DFT results

Crystal, Space group, Case, Theory, Remark, Average DOS within approximately ±0.4 eV of the Fermi level [states/eV per atom], Spin polarisation near the Fermi level [%], Maximum local spin moment [μ_B]
orthorhombic USSe, Pnma, +0.5% axial strain in the [100] direction, MVS, "doubtful: the run may have ended in a false, metastable or unconverged electronic or spin state", 0.250, 81.76, 2.099